Simulation summary

At the r2SCAN level, the O_i-H_i complex in ordered Hf0.5Zr0.5O2 (space group #7) (polar orthorhombic phase, Hf and Zr in alternate (001) planes, charge +1, at a 3-fold site of O, C1 symmetry, atom: the defect's H, with 1 O and 1 Hf as neighbours) shows an O-H-Hf angle of 61 degrees, a H···A distance (A = nearest acceptor faced by O–H, here O) of 2.12 angstrom, an O···O distance to the nearest acceptor that the O–H bond points toward of 2.72 angstrom and an O-H···O angle to the nearest acceptor that the O-H bond points toward of 119 degrees. According to r2SCAN, the H_i-B_Si complex in zircon-type hafnium silicate (charge 0, C1 symmetry, atom: the defect's H, with 1 O and 1 Hf as neighbours) has an O-H-Hf angle of 53 degrees, a H···A distance (A = nearest acceptor faced by O–H, here O) of 2.18 angstrom, an O···O distance to the nearest acceptor that the O–H bond points toward of 2.77 angstrom and an O-H···O angle to the nearest acceptor that the O-H bond points toward of 117 degrees. According to r2SCAN, the H_i-In_Hf complex in monoclinic hafnium oxide (space group #14) (charge 0, C1 symmetry, atom: the defect's H, with 1 O and 1 Hf as neighbours) has an O-H-Hf angle of 65 degrees, a H···A distance (A = nearest acceptor faced by O–H, here O) of 1.99 angstrom, an O···O distance to the nearest acceptor that the O–H bond points toward of 2.62 angstrom and an O-H···O angle to the nearest acceptor that the O-H bond points toward of 120 degrees.